Q: What does r2SCAN+U give for Li2Mn3Fe2O10 (Cm, No. 8)?
A: The magnetic moment is 0.00 μB per atom.

Q: What does r2SCAN give for alpha-MnSe?
A: The magnetic moment is 0.00 μB per atom.